We ran DFT (r2SCAN) on Zr3Bi [I-4] and found that its volume per atom is 24.1 Å³ per atom.